| Formula | Space group | System | Theory | Median heat-carrier MFP [nm] | Median group velocity of heat-carrying phonons [km/s] | τ_median of heat-conducting phonons [ps] |
|---|---|---|---|---|---|---|
| L12 Cu3Ag | Pm-3m | at 300 K | DFT-r2SCAN | 6.7 | 2.4 | 2.6 |
| Dy2O2(SO4) | C2/c | at 600 K | DFT-r2SCAN | 4.2 | 2.2 | 2.2 |
| Mn2ZrGe4O12 | P4/nbm | at 600 K | r2SCAN+U | 14 | 3.2 | 3.6 |
| ZnRh2Se4 (zinc rhodium selenide) | Fd-3m | at 300 K | DFT-r2SCAN | 130 | 2.3 | 46 |
| Sr2Co(BO3)2 | C2/m | at 600 K | r2SCAN+U | 5.8 | 2.8 | 1.9 |
| hexagonal ZnIn2S4 | P-3m1 | at 300 K | r2SCAN+rVV10 | 32 | 2.1 | 15 |
| BaSrMnO4 (barium strontium manganese oxide) | I4mm | at 300 K | r2SCAN+U | 40 | 3.0 | 10 |
| NaLi2AcBi2 | P-3m1 | at 600 K | r2SCAN+rVV10 | 31 | 1.6 | 18 |
| Ta2PdSe2S4 | C2/m | at 600 K | r2SCAN+rVV10 | 54 | 2.8 | 17 |
| Cu4SnP10 (copper tin phosphide) | R3m | at 600 K | DFT-r2SCAN | 3.8 | 2.0 | 2.2 |
| hcp Co | - | at 300 K | DFT-r2SCAN | 13 | 2.6 | 4.6 |
| Er2SiO4Se | Pbcm | at 600 K | DFT-r2SCAN | 6.2 | 2.2 | 3.2 |
| dolomite CaMg(CO3)2 | R-3 | at 300 K | DFT-r2SCAN | 18 | 3.8 | 4.3 |
| Ba3Ga3TaSi2O14 | P321 | at 600 K | DFT-r2SCAN | 20 | 2.6 | 6.3 |
| BaMn(SO4)2 | R-3 | at 600 K | r2SCAN+U | 5.7 | 2.4 | 2.1 |
| SrB2S4 | Cccm | at 600 K | DFT-r2SCAN | 9.5 | 3.4 | 2.5 |